{"formula": "bare (10-10) face of GaN", "case": "surface Ga atom (bonded to 3 N, and to O of the adsorbate; level with the adsorbate-free surface's top heavy atom) beside intact adsorbed acetic acid, coverage 1.01 per nm²", "xc": "PBEsol ΔSCF on r²SCAN+rVV10 geometries", "remark": "its lab check passed, but had no case like this; at best metastable, as a reacted form is lower", "ΔEB(Ga 2p3/2) relative to the substrate line [eV]": 0.30}
{"formula": "OH-terminated amorphous InGaZnO4 (6.9 OH nm⁻²)", "case": "surface Ga atom (bonded to 4 O, and to O of the adsorbate; 2.4 Å below the adsorbate-free surface's top heavy atom) beside intact adsorbed HCOOH, coverage 0.86 per nm²", "xc": "PBEsol ΔSCF on r²SCAN+rVV10 geometries", "remark": "its lab check passed, but had no case like this; one small patch, and a learned potential made the glass; the surface is metastable, as it has a lower form", "ΔEB(Ga 2p3/2) relative to the substrate line [eV]": 0.63}
{"formula": "bare C54-phase TiSi2(001)", "case": "Ga atom (bonded to 3 C, and to Si and Ti of the surface) of intact adsorbed GaMe3, coverage 0.64 per nm²", "xc": "RPBE ΔSCF on r²SCAN+rVV10 geometries", "remark": "not checked against measurements; the thin slab distorts; the surface is metastable, as it has a lower form; at best metastable, as a reacted form is lower", "core-level Ga 2p3/2 binding-energy shift (relative to Ga bonded to 3 C in gaseous GaMe3, after adding the adsorbate-free surface's work function) [eV]": -3.10}
{"formula": "(101) surface of α-cristobalite SiO2 with a single-silanol density of 4.9 nm⁻²", "case": "Ga atom (in C4H10Ga; bonded to 2 C, and to 2 O of the surface) of the adsorbed product of the step O-H* + GaEt3 → O-GaEt2* + C2H6, coverage 0.61 per nm²", "xc": "PBEsol ΔSCF on r²SCAN+rVV10 geometries", "remark": "not checked against measurements; the product may have lower forms", "core-level Ga 2p3/2 binding-energy shift (relative to Ga bonded to 3 C in gaseous GaEt3) [eV]": -0.09}
{"formula": "pristine β-Ga2O3(010)", "case": "surface Ga atom (bonded to 3 O, and to N of the adsorbate; 0.1 Å below the adsorbate-free surface's top heavy atom) beside the adsorbed product of the step SiMe3(NMe2) → SiMe3* + NMe2*, coverage 0.73 per nm²", "xc": "r²SCAN ΔSCF on r²SCAN+rVV10 geometries", "remark": "its lab check passed, but had no case like this; the surface is metastable, as it has a lower form; the product may have lower forms", "ΔEB(Ga 2p3/2) relative to the substrate line [eV]": -0.26, "initial-state contribution to the Ga 2p3/2 core-level shift relative to the substrate peak [eV]": -0.13, "final-state contribution to the Ga 2p3/2 core-level shift relative to the substrate peak [eV]": -0.13}
{"formula": "hydroxylated monoclinic HfO2(-111) surface (2.3 terminal OH/nm², 2.3 bridging OH/nm²)", "case": "Ga atom (bonded to 3 C, and to O of the surface) of intact adsorbed GaMe3, coverage 0.76 per nm²", "xc": "PBEsol ΔSCF on r²SCAN+rVV10 geometries", "remark": "not checked against measurements", "Ga 2p3/2 binding energy shift relative to Ga bonded to 3 C in gas-phase trimethylgallium [eV]": -1.93}
{"formula": "chlorine-passivated Si(100)-2×1 surface with a single Cl on every dimer atom", "case": "Ga atom (in C4H10Ga; bonded to 2 C, and to Cl of the surface) of reacted GaEt3 (split into C4H10ClGa (with Cl from the slab, with no bond to the surface) and C2H5 (on Si)), coverage 0.85 per nm²", "xc": "PBEsol ΔSCF on r²SCAN+rVV10 geometries", "remark": "not checked against measurements; other products may be lower", "core-level Ga 2p3/2 binding-energy shift (relative to Ga bonded to 3 C in gaseous GaEt3) [eV]": -0.22}
{"formula": "bare α-Al2O3 (0001) substrate", "case": "Ga atom (bonded to 3 C, and to O of the surface) of intact adsorbed GaMe3, coverage 0.73 per nm²", "xc": "HSE06 ΔSCF on r²SCAN+rVV10 geometries", "remark": "not checked against measurements; at best metastable, as a reacted form is lower", "Ga 2p3/2 binding energy shift relative to Ga bonded to 3 C in gas-phase trimethylgallium [eV]": -0.45}
{"formula": "GaAs(110) surface with every topmost Ga capped by one OH and every topmost As by one H", "case": "surface Ga atom (bonded to O and 3 As; 1.4 Å below the surface's top heavy atom; one of 6 alike)", "xc": "HSE06 ΔSCF on r²SCAN+rVV10 geometries", "remark": "its lab check passed, but had no case like this; the surface is metastable, as it has a lower form", "ΔEB(Ga 2p3/2) relative to the substrate line [eV]": 0.04}
{"formula": "pristine Cu(111)", "case": "Ga atom (bonded to Cl, and to 3 Cu of the surface) of intact adsorbed GaCl, coverage 1.14 per nm²", "xc": "PBEsol ΔSCF on r²SCAN+rVV10 geometries", "remark": "not checked against measurements", "Ga 2p3/2 BE shift (after adding the work function of the surface without adsorbates, reference: Ga attached to Cl in GaCl vapor) [eV]": -3.54}
{"formula": "bare Al(111)", "case": "Ga atom (in C2H6Ga; bonded to 2 C, and to 2 Al of the surface) of reacted GaMe3 (split into C2H6Ga (on Al) and CH3 (on Al)), coverage 0.91 per nm²", "xc": "RPBE ΔSCF on r²SCAN+rVV10 geometries", "remark": "not checked against measurements; other products may be lower", "core-level Ga 2p3/2 binding-energy shift (relative to Ga bonded to 3 C in gaseous GaMe3, after adding the adsorbate-free surface's work function) [eV]": -2.86}
{"formula": "gaseous gallium triiodide (GaI3)", "case": "Ga atom (bonded to 3 I), isolated molecule", "xc": "RPBE ΔSCF on r²SCAN+rVV10 geometries", "remark": "its lab check passed, but lacked some of these elements", "Ga 2p3/2 binding energy shift relative to Ga bonded to 3 C in gas-phase trimethylgallium [eV]": 1.85}
{"formula": "bare GaSb(110)", "case": "surface Ga atom (bonded to 3 Sb; 0.8 Å below the surface's top heavy atom; one of 6 alike)", "xc": "HSE06 ΔSCF on r²SCAN+rVV10 geometries", "remark": "the substrate's Ga line converged slowly; less sure, as electrons probably drifted into a level that the hole pulls down", "ΔEB(Ga 2p3/2) relative to the substrate line [eV]": 0.33}
{"formula": "pristine Ru(0001)", "case": "Ga atom (bonded to 3 C, and to 3 Ru of the surface) of intact adsorbed GaEt3, coverage 0.99 per nm²", "xc": "RPBE ΔSCF on r²SCAN+rVV10 geometries", "remark": "not checked against measurements; at best metastable, as a reacted form is lower", "core-level Ga 2p3/2 binding-energy shift (relative to Ga bonded to 3 C in gaseous GaEt3, after adding the adsorbate-free surface's work function) [eV]": -1.78}
{"formula": "0.5 ML O(3-fold hollow)/Mo(110)-(2×1)", "case": "Ga atom (bonded to 3 C, and to O of the surface) of intact adsorbed GaMe3, coverage 0.89 per nm²", "xc": "r²SCAN ΔSCF on r²SCAN+rVV10 geometries", "remark": "not checked against measurements; at best metastable, as a reacted form is lower", "core-level Ga 2p3/2 binding-energy shift (relative to Ga bonded to 3 C in gaseous GaMe3, after adding the adsorbate-free surface's work function) [eV]": -1.46, "initial-state part of the Ga 2p3/2 shift (relative to Ga bonded to 3 C in gaseous GaMe3, after adding the adsorbate-free surface's work function) [eV]": 0.66, "final-state (screening) part of the Ga 2p3/2 shift (relative to Ga bonded to 3 C in gaseous GaMe3, after adding the adsorbate-free surface's work function) [eV]": -2.12}
{"formula": "bare (110) face of RuAl", "case": "Ga atom (in C2H5Ga; bonded to C, and to 2 Ru and 2 Al of the surface) of reacted GaEt3 (split into C2H5Ga (on Al and Ru) and 2 × C2H5 (on Ru)), coverage 1.00 per nm²", "xc": "r²SCAN ΔSCF on r²SCAN+rVV10 geometries", "remark": "not checked against measurements; other products may be lower", "core-level Ga 2p3/2 binding-energy shift (relative to Ga bonded to 3 C in gaseous GaEt3, after adding the adsorbate-free surface's work function) [eV]": -2.05, "initial-state part of the Ga 2p3/2 shift (relative to Ga bonded to 3 C in gaseous GaEt3, after adding the adsorbate-free surface's work function) [eV]": 1.09, "final-state (screening) part of the Ga 2p3/2 shift (relative to Ga bonded to 3 C in gaseous GaEt3, after adding the adsorbate-free surface's work function) [eV]": -3.14}